First-principles data

silver metagermanate in P2$_{1}$2$_{1}$2$_{1}$, No. 19 by DFT-HSE06 => calculated least direct gap 1.33 eV
AgCuO2 in P63/mmc by r2SCAN+U with the gap of HSE06, with independent particles => film's extinction coefficient k at 365 nm 2.31, film's refractive index n at 365 nm 2.50
NaSiAsTe in Pca2$_{1}$, No. 29 by DFT-r2SCAN => volume 28 Å³/atom
Ti$_{3}$AlN$_{2}$ in P6$_{3}$/mmc, No. 194 by DFT-r2SCAN => energy of formation -1.5 eV/atom
Sn$_{4}$Pa(112) in I4/m, No. 87 by DFT-r2SCAN => surface energy 0.7 J/m2
WNb$_{3}$ in Fm$\bar{3}$m, No. 225 by DFT-r2SCAN => calculated band gap 0.0 eV
orthorhombic lead magnesium tungstate by DFT-r2SCAN => electronic permittivity by r2SCAN 5.42
Tc$_{2}$TaTi in Fm$\bar{3}$m, No. 225 by DFT-r2SCAN => net moment 0.0 μB/atom
Ge$_{4}$SiS$_{6}$ in Cc, No. 9 by r2SCAN+rVV10 => calculated band gap 1.7 eV
Al$_{3}$CoO$_{6}$ in R3, No. 146 by r2SCAN+rVV10 => density 4.63 g/cm³, energy above competing phases 26 meV/atom, cohesive energy 6.18 eV/atom
BeRuSi in I4mm, No. 107 by DFT-HSE06 => least vertical distance from the electrons' band to the next, near its edge, in HSE06, up to 5 eV 2.18 eV
tetragonal zircon BVO in I4$_{1}$/amd, No. 141 by DFT-r2SCAN => density 6.26 g/cm³, energy above competing phases -61 meV/atom, cohesive energy 5.17 eV/atom; vs experiment: density = 6.25 g/cm³ (dreyerite, X-ray)